Calculated properties

At the HSEsol level, tetragonal Sr$_3$TiGeO$_7$ [I4mm] shows a volume of 12.2 Å3/atom.
At the MACE-MPA-0+D3(BJ) (machine-learned potential) level, tetragonal Sr$_2$MoO$_5$ [I4mm] shows a minimum optical phonon frequency ω$_{min}$ at the Γ point (imaginary modes negative) of -37.61 cm⁻¹.
According to r2SCAN meta-GGA, tetragonal LuAuAg [I4mm] has an incompressibility of 106 GPa.
According to DFT-LDA, tetragonal NiCu$_3$Al [I4mm] (at 5 GPa) has a density of electronic states g(E) within roughly 0.2 eV on either side of the Fermi level of 0.419 states/eV per atom.
At the DFT-LDA level, cubic B$_4$As$_3$N [P-43m] shows a volume of 11.1 Å3/atom.
According to HSE06 hybrid DFT, O3-NaScO$_2$ (+4.5% shear strain between [0001] and [1-100]) has a calculated energy gap of 5.78 eV.
According to DFT (PBEsol), Fe2Si [P-3m1] (-0.5% biaxial strain in the (0001) plane) has a volume of 10.3 Å3/atom.
At the r2SCAN meta-GGA level, monoclinic SnGe$_5$Se$_3$TeS$_2$ [Cm] (remark: doubtful: it includes the strain energy of another functional's geometry) shows a ΔH$_f$ of -0.15 eV/atom.